first transition state in the aqueous cleavage of the Sn-O bond of Sn(OH)3-OZn(OH)(H2O)2 (a cluster model of an oxide of In, Ga, Zn or Sn, such as IGZO or ITO) by H2O2 (keeping its O-O bond), 3 further explicit waters, etchant at 1 mol/L, a path on which the metal first binds the new group; at this point: Sn-O forms by ωB97M-V/SMD//B3LYP-D4 => Wiberg bond index (WBI) for the Sn-O bond to the departing group 0.48, IAO charge on the central Sn atom 1.96 e, IAO charge q(O) of the leaving atom -0.99 e, WBI(Sn–O, forming) 0.05
first intermediate in the aqueous cleavage of the Sn-O bond of Sn(OH)3-OSn(OH)2CH3 (a cluster model of a tin-oxo resist) by H2O2 (keeping its O-O bond), 3 further explicit waters, etchant at 1 mol/L, a path on which the metal first binds the new group; at this point: with the bond whole and a new group other than water on the metal by ωB97M-V/SMD//B3LYP-D4 => Wiberg bond index (WBI) for the Sn-O bond to the departing group 0.40